Calculated properties

YPd$_5$Al (space group P4/mmm) by r²SCAN → permittivity at 633 nm (ε1) 11, permittivity at 633 nm (ε2) 22
ordered Zr$_{2.5}$Ti$_{2.5}$Ge$_3$ (space group Amm2) by r²SCAN → permittivity at 633 nm (ε1) 7.6, permittivity at 633 nm (ε2) 25
GdPt3 (space group Pm-3m) by r²SCAN → permittivity at 633 nm (ε1) 20, permittivity at 633 nm (ε2) 16
La$_2$ScPt$_3$Ge$_4$ (space group P$\bar{4}$m2) by r²SCAN → permittivity at 633 nm (ε1) 0.28, permittivity at 633 nm (ε2) 16
ordered CaGa$_{1.5}$Al$_{2.5}$ (space group Ibam) by r²SCAN → permittivity at 633 nm (ε1) 8.6, permittivity at 633 nm (ε2) 32
Sc$_2$Au$_6$Zn (space group P4$_2$/mnm) by r²SCAN → permittivity at 633 nm (ε1) -11, permittivity at 633 nm (ε2) 16
Rh4BeSi2 (space group P4/mmm) by r²SCAN → permittivity at 633 nm (ε1) -3.0, permittivity at 633 nm (ε2) 15
Zr$_8$RhPd$_3$ (space group P4/mmm) by r²SCAN → permittivity at 633 nm (ε1) -5.0, permittivity at 633 nm (ε2) 28
Ta4Mo3 (space group I4/mmm) by r²SCAN → permittivity at 633 nm (ε1) 1.8, permittivity at 633 nm (ε2) 23
IrCuZn (space group P3m1) by r²SCAN → permittivity at 633 nm (ε1) -4.9, permittivity at 633 nm (ε2) 31
Ti$_3$IrGa$_2$ (space group P4/mmm) by r²SCAN → permittivity at 633 nm (ε1) -1.5, permittivity at 633 nm (ε2) 24
Hf$_5$Sn$_2$ (space group Cmcm) by r²SCAN → permittivity at 633 nm (ε1) 1.2, permittivity at 633 nm (ε2) 21
FeRh$_4$AgGa$_2$ (space group P4/mmm) by r²SCAN → permittivity at 633 nm (ε1) -0.18, permittivity at 633 nm (ε2) 26
La$_4$O$_2$Se$_3$ (space group C2/m) by r²SCAN → permittivity at 633 nm (ε1) 2.1, permittivity at 633 nm (ε2) 1.9
RhAuBi$_6$ (space group R$\bar{3}$) by r2SCAN+rVV10 → permittivity at 633 nm (ε1) -15, permittivity at 633 nm (ε2) 24
Na$_2$CuSb$_2$ (space group C2/m) by r2SCAN+rVV10 → permittivity at 633 nm (ε1) 6.5, permittivity at 633 nm (ε2) 11
SrPd$_4$P$_2$ (space group Cmmm) by r²SCAN → permittivity at 633 nm (ε1) -1.5, permittivity at 633 nm (ε2) 14
Pd$_6$BiSb (space group P4/mmm) by r²SCAN → permittivity at 633 nm (ε1) -8.1, permittivity at 633 nm (ε2) 35
ZnIn$_{14}$Ga (space group Cmmm) by r²SCAN → permittivity at 633 nm (ε1) -43, permittivity at 633 nm (ε2) 16
LaNiP (space group I4$_1$md) by r²SCAN → permittivity at 633 nm (ε1) 4.5, permittivity at 633 nm (ε2) 17
CoBe$_3$ (space group I4/mmm) by r²SCAN → permittivity at 633 nm (ε1) 5.6, permittivity at 633 nm (ε2) 25
PtTi2Te6 (space group P-31m) by r2SCAN+rVV10 → permittivity at 633 nm (ε1) 8.7, permittivity at 633 nm (ε2) 11
NiAlSn (space group F$\bar{4}$3m) by r²SCAN → permittivity at 633 nm (ε1) 5.3, permittivity at 633 nm (ε2) 6.8
NbPd15Zn4 (space group P4/mmm) by r²SCAN → permittivity at 633 nm (ε1) -7.3, permittivity at 633 nm (ε2) 25
Ni$_7$Ga (space group Fm$\bar{3}$m) by r²SCAN → permittivity at 633 nm (ε1) -10, permittivity at 633 nm (ε2) 18
Ag6(BO4)(SO4) (space group I41/amd) by r²SCAN → permittivity at 633 nm (ε1) 4.6, permittivity at 633 nm (ε2) 1.5
Ti$_2$RhN (space group R$\bar{3}$m) by r²SCAN → permittivity at 633 nm (ε1) -2.1, permittivity at 633 nm (ε2) 21
Cu4AgZn8 (space group I4/mmm) by r²SCAN → permittivity at 633 nm (ε1) -24, permittivity at 633 nm (ε2) 30
Zr$_3$MoRh$_2$ (space group P$\bar{3}$m1) by r²SCAN → permittivity at 633 nm (ε1) -2.1, permittivity at 633 nm (ε2) 24
Ba$_2$CuAu$_3$Sb$_4$ (space group P$\bar{4}$m2) by r2SCAN+rVV10 → permittivity at 633 nm (ε1) 6.8, permittivity at 633 nm (ε2) 15
Sc$_2$Zr$_2$N$_3$ (space group C2/m) by r²SCAN → permittivity at 633 nm (ε1) -0.88, permittivity at 633 nm (ε2) 16
Sr2Au3GaSn4 (space group P-4m2) by r²SCAN → permittivity at 633 nm (ε1) -0.95, permittivity at 633 nm (ε2) 18